Q: What does a collision-limit estimate on r2SCAN-D4//PBE0-D3(BJ) give for the gas-phase reaction SiCl3I → SiCl3 + I (remark: not checked against measurements)?
A: The maximum possible log10 k∞ at 200 °C, k∞ in s⁻¹ is -14.4, the maximum possible log10 k∞ at 300 °C, k∞ in s⁻¹ is -8.9 and the maximum possible log10 k∞ at 400 °C, k∞ in s⁻¹ is -5.1.

Task: estimate the a collision-limit estimate on ωB97M-V//PBE0-D3(BJ) result for the gas-phase reaction [Ga(OMe)]2 → 2 Ga(OMe) (remark: not checked against measurements).
Answer: maximum possible log10 k∞ at 200 °C, k∞ in s⁻¹ 5.0, maximum possible log10 k∞ at 300 °C, k∞ in s⁻¹ 7.2 and maximum possible log10 k∞ at 400 °C, k∞ in s⁻¹ 8.8

Q: What does a collision-limit estimate on PBE0-D3(BJ) give for the gas-phase reaction SeHI → SeH + I (remark: not checked against measurements; spin-orbit coupling is treated only roughly)?
A: The maximum possible log10 k∞ at 200 °C, k∞ in s⁻¹ is -4.1, the maximum possible log10 k∞ at 300 °C, k∞ in s⁻¹ is -0.7 and the maximum possible log10 k∞ at 400 °C, k∞ in s⁻¹ is 1.6.

Task: estimate the a collision-limit estimate on r2SCAN-D4//PBE0-D3(BJ) result for the gas-phase reaction ZrCl3(NEtMe) → ZrCl3 + NEtMe (remark: not checked against measurements).
Answer: maximum possible log10 k∞ at 200 °C, k∞ in s⁻¹ -20.4, maximum possible log10 k∞ at 300 °C, k∞ in s⁻¹ -13.5 and maximum possible log10 k∞ at 400 °C, k∞ in s⁻¹ -8.7

Q: What does a collision-limit estimate on ωB97M-V//PBE0-D3(BJ) give for the gas-phase reaction ZrCl3(OSiH3) → ZrCl3 + OSiH3 (remark: not checked against measurements)?
A: The maximum possible log10 k∞ at 200 °C, k∞ in s⁻¹ is -41.8, the maximum possible log10 k∞ at 300 °C, k∞ in s⁻¹ is -31.2 and the maximum possible log10 k∞ at 400 °C, k∞ in s⁻¹ is -23.8.

Task: estimate the a collision-limit estimate on CCSD(T)//PBE0-D3(BJ) result for the gas-phase reaction GaMe3(NCMe) → GaMe3 + MeCN (NCMe: acetonitrile) (remark: not checked against measurements).
Answer: maximum possible log10 k∞ at 200 °C, k∞ in s⁻¹ 12.5

Task: estimate the a collision-limit estimate on r2SCAN-D4//PBE0-D3(BJ) result for the gas-phase reaction BeI2 → BeI + I (remark: not checked against measurements).
Answer: maximum possible log10 k∞ at 200 °C, k∞ in s⁻¹ -24.7, maximum possible log10 k∞ at 300 °C, k∞ in s⁻¹ -17.6 and maximum possible log10 k∞ at 400 °C, k∞ in s⁻¹ -12.6

Task: estimate the a collision-limit estimate on r2SCAN-D4//PBE0-D3(BJ) result for the gas-phase reaction RhCp(CO)2 → RhCp(CO) + CO (remark: not checked against measurements; the program warned about an electronic state; a ground state's spin is unsure).
Answer: maximum possible log10 k∞ at 200 °C, k∞ in s⁻¹ -9.8, maximum possible log10 k∞ at 300 °C, k∞ in s⁻¹ -5.0 and maximum possible log10 k∞ at 400 °C, k∞ in s⁻¹ -1.6

Task: estimate the a collision-limit estimate on CCSD(T)//PBE0-D3(BJ) result for the gas-phase reaction PH2(iPr) → PH2 + iPr (remark: not checked against measurements).
Answer: maximum possible log10 k∞ at 200 °C, k∞ in s⁻¹ -11.9, maximum possible log10 k∞ at 300 °C, k∞ in s⁻¹ -6.5 and maximum possible log10 k∞ at 400 °C, k∞ in s⁻¹ -2.8

Task: estimate the a collision-limit estimate on ωB97M-V//PBE0-D3(BJ) result for the gas-phase reaction La(iPr-fmd)3 → La(iPr-fmd)2 + iPr-fmd (iPr-fmd: N,N'-diisopropylformamidinato) (remark: not checked against measurements).
Answer: maximum possible log10 k∞ at 200 °C, k∞ in s⁻¹ -32.6, maximum possible log10 k∞ at 300 °C, k∞ in s⁻¹ -23.0 and maximum possible log10 k∞ at 400 °C, k∞ in s⁻¹ -16.2

Q: What does a collision-limit estimate on ωB97M-V//PBE0-D3(BJ) give for the gas-phase reaction Zr(NMe2)3(OMe) → Zr(NMe2)3 + OMe (remark: not checked against measurements)?
A: The maximum possible log10 k∞ at 200 °C, k∞ in s⁻¹ is -34.8, the maximum possible log10 k∞ at 300 °C, k∞ in s⁻¹ is -25.4 and the maximum possible log10 k∞ at 400 °C, k∞ in s⁻¹ is -18.9.

Q: What does a collision-limit estimate on ωB97M-V//PBE0-D3(BJ) give for the gas-phase reaction [AlMe2(SMe)]2 → 2 AlMe2(SMe) (remark: not checked against measurements)?
A: The maximum possible log10 k∞ at 200 °C, k∞ in s⁻¹ is 2.1, the maximum possible log10 k∞ at 300 °C, k∞ in s⁻¹ is 5.4 and the maximum possible log10 k∞ at 400 °C, k∞ in s⁻¹ is 7.6.

Task: estimate the a collision-limit estimate on ωB97M-V//PBE0-D3(BJ) result for the gas-phase reaction ReCl(CO)5 → Re(CO)5 + Cl (remark: not checked against measurements).
Answer: maximum possible log10 k∞ at 200 °C, k∞ in s⁻¹ -23.1, maximum possible log10 k∞ at 300 °C, k∞ in s⁻¹ -16.1 and maximum possible log10 k∞ at 400 °C, k∞ in s⁻¹ -11.2

Q: What does a collision-limit estimate on r2SCAN-D4//PBE0-D3(BJ) give for the gas-phase reaction [Ge(OtBu)2]2 → 2 Ge(OtBu)2 (remark: not checked against measurements)?
A: The maximum possible log10 k∞ at 200 °C, k∞ in s⁻¹ is 9.7, the maximum possible log10 k∞ at 300 °C, k∞ in s⁻¹ is 11.6 and the maximum possible log10 k∞ at 400 °C, k∞ in s⁻¹ is 13.0.

Q: What does a collision-limit estimate on ωB97M-V//PBE0-D3(BJ) give for the gas-phase reaction MoCl4(OH) → MoCl4 + OH (remark: not checked against measurements)?
A: The maximum possible log10 k∞ at 200 °C, k∞ in s⁻¹ is -8.4, the maximum possible log10 k∞ at 300 °C, k∞ in s⁻¹ is -3.9 and the maximum possible log10 k∞ at 400 °C, k∞ in s⁻¹ is -0.9.

Task: estimate the a collision-limit estimate on ωB97M(2)//PBE0-D3(BJ) result for the gas-phase reaction ZnHI → ZnI + H (remark: not checked against measurements).
Answer: maximum possible log10 k∞ at 200 °C, k∞ in s⁻¹ -19.1, maximum possible log10 k∞ at 300 °C, k∞ in s⁻¹ -12.9 and maximum possible log10 k∞ at 400 °C, k∞ in s⁻¹ -8.5

Q: What does a collision-limit estimate on r2SCAN-D4//PBE0-D3(BJ) give for the gas-phase reaction Y(OtBu)3 → Y(OtBu)2 + OtBu (remark: not checked against measurements)?
A: The maximum possible log10 k∞ at 200 °C, k∞ in s⁻¹ is -29.9, the maximum possible log10 k∞ at 300 °C, k∞ in s⁻¹ is -21.3 and the maximum possible log10 k∞ at 400 °C, k∞ in s⁻¹ is -15.3.

Task: estimate the a collision-limit estimate on CCSD(T)//PBE0-D3(BJ) result for the gas-phase reaction ScCp2(iPr) → ScCp2 + iPr (remark: not checked against measurements).
Answer: maximum possible log10 k∞ at 200 °C, k∞ in s⁻¹ -6.0, maximum possible log10 k∞ at 300 °C, k∞ in s⁻¹ -1.4 and maximum possible log10 k∞ at 400 °C, k∞ in s⁻¹ 1.8

Q: What does a collision-limit estimate on ωB97M(2)//PBE0-D3(BJ) give for the gas-phase reaction Te(OEt)2 → Te(OEt) + OEt (remark: not checked against measurements)?
A: The maximum possible log10 k∞ at 200 °C, k∞ in s⁻¹ is -6.3, the maximum possible log10 k∞ at 300 °C, k∞ in s⁻¹ is -1.6 and the maximum possible log10 k∞ at 400 °C, k∞ in s⁻¹ is 1.7.

Task: estimate the a collision-limit estimate on PBE0-D3(BJ) result for the gas-phase reaction [GaPh3]2 → 2 GaPh3 (remark: not checked against measurements; the dimer is a loose pair; at the collision or kT/h limit).
Answer: maximum possible log10 k∞ at 200 °C, k∞ in s⁻¹ 13.0

Q: What does a collision-limit estimate on r2SCAN-D4//PBE0-D3(BJ) give for the gas-phase reaction AuCl(CO) → AuCl + CO (remark: not checked against measurements)?
A: The maximum possible log10 k∞ at 200 °C, k∞ in s⁻¹ is -10.5, the maximum possible log10 k∞ at 300 °C, k∞ in s⁻¹ is -5.6 and the maximum possible log10 k∞ at 400 °C, k∞ in s⁻¹ is -2.1.

Q: What does a collision-limit estimate on PBE0-D3(BJ) give for the gas-phase reaction Cu(hfac)2(NCMe) → Cu(hfac)2 + MeCN (NCMe: acetonitrile, hfac: hexafluoroacetylacetonato) (remark: not checked against measurements)?
A: The maximum possible log10 k∞ at 200 °C, k∞ in s⁻¹ is 12.5.

Q: What does a collision-limit estimate on PBE0-D3(BJ) give for the gas-phase reaction TiCl4(py) → TiCl4 + pyridine (py: pyridine) (remark: not checked against measurements)?
A: The maximum possible log10 k∞ at 200 °C, k∞ in s⁻¹ is 11.0, the maximum possible log10 k∞ at 300 °C, k∞ in s⁻¹ is 12.3 and the maximum possible log10 k∞ at 400 °C, k∞ in s⁻¹ is 13.1.

Task: estimate the a collision-limit estimate on PBE0-D3(BJ) result for the gas-phase reaction ZnCl → Zn + Cl (remark: not checked against measurements).
Answer: maximum possible log10 k∞ at 200 °C, k∞ in s⁻¹ -10.2, maximum possible log10 k∞ at 300 °C, k∞ in s⁻¹ -5.9 and maximum possible log10 k∞ at 400 °C, k∞ in s⁻¹ -2.9

Task: estimate the a collision-limit estimate on CCSD(T)//PBE0-D3(BJ) result for the gas-phase reaction W(CO)5(N2) → W(CO)4(N2) + CO (remark: not checked against measurements).
Answer: maximum possible log10 k∞ at 200 °C, k∞ in s⁻¹ -1.1, maximum possible log10 k∞ at 300 °C, k∞ in s⁻¹ 2.4 and maximum possible log10 k∞ at 400 °C, k∞ in s⁻¹ 4.8

Q: What does a collision-limit estimate on r2SCAN-D4//PBE0-D3(BJ) give for the gas-phase reaction MoO2F2 → MoOF2 + O (remark: not checked against measurements)?
A: The maximum possible log10 k∞ at 200 °C, k∞ in s⁻¹ is -53.6, the maximum possible log10 k∞ at 300 °C, k∞ in s⁻¹ is -41.0 and the maximum possible log10 k∞ at 400 °C, k∞ in s⁻¹ is -32.2.

Q: What does a collision-limit estimate on CCSD(T)//PBE0-D3(BJ) give for the gas-phase reaction [Ag(NEtMe)]2 → 2 Ag(NEtMe) (remark: not checked against measurements)?
A: The maximum possible log10 k∞ at 200 °C, k∞ in s⁻¹ is -2.8, the maximum possible log10 k∞ at 300 °C, k∞ in s⁻¹ is 1.3 and the maximum possible log10 k∞ at 400 °C, k∞ in s⁻¹ is 4.1.

Q: What does a collision-limit estimate on ωB97M-V//PBE0-D3(BJ) give for the gas-phase reaction P(iBu)3 → P(iBu)2 + iBu (remark: not checked against measurements)?
A: The maximum possible log10 k∞ at 200 °C, k∞ in s⁻¹ is -12.1, the maximum possible log10 k∞ at 300 °C, k∞ in s⁻¹ is -6.2 and the maximum possible log10 k∞ at 400 °C, k∞ in s⁻¹ is -2.1.

Q: What does a collision-limit estimate on r2SCAN-D4//PBE0-D3(BJ) give for the gas-phase reaction SnHI3 → SnHI2 + I (remark: not checked against measurements)?
A: The maximum possible log10 k∞ at 200 °C, k∞ in s⁻¹ is -7.8, the maximum possible log10 k∞ at 300 °C, k∞ in s⁻¹ is -3.4 and the maximum possible log10 k∞ at 400 °C, k∞ in s⁻¹ is -0.3.

Task: estimate the a collision-limit estimate on PBE0-D3(BJ) result for the gas-phase reaction Mo(C4H6)(CO)4 → Mo(C4H6)(CO)3 + CO (C4H6: butadiene) (remark: not checked against measurements).
Answer: maximum possible log10 k∞ at 200 °C, k∞ in s⁻¹ 2.6, maximum possible log10 k∞ at 300 °C, k∞ in s⁻¹ 5.3 and maximum possible log10 k∞ at 400 °C, k∞ in s⁻¹ 7.1

Q: What does a collision-limit estimate on ωB97M-V//PBE0-D3(BJ) give for the gas-phase reaction ZrCpBr3 → ZrCpBr2 + Br (remark: not checked against measurements)?
A: The maximum possible log10 k∞ at 200 °C, k∞ in s⁻¹ is -23.6, the maximum possible log10 k∞ at 300 °C, k∞ in s⁻¹ is -16.3 and the maximum possible log10 k∞ at 400 °C, k∞ in s⁻¹ is -11.2.

Task: estimate the a collision-limit estimate on ωB97M(2)//PBE0-D3(BJ) result for the gas-phase reaction VBr2 → VBr + Br (remark: not checked against measurements).
Answer: maximum possible log10 k∞ at 200 °C, k∞ in s⁻¹ -28.2, maximum possible log10 k∞ at 300 °C, k∞ in s⁻¹ -20.3 and maximum possible log10 k∞ at 400 °C, k∞ in s⁻¹ -14.8